Calculated properties

## Y2ZnGa3 (P3m1), (11-20) surface, 8.7 Å film
WC results
density of states within about 0.2 eV of the Fermi level: 0.503 states/eV per atom

## hexagonal intermetallic SrPd2In (P6_3/mmc)
HSE06 results
density of states within about 0.2 eV of the Fermi level: 0.413 states/eV per atom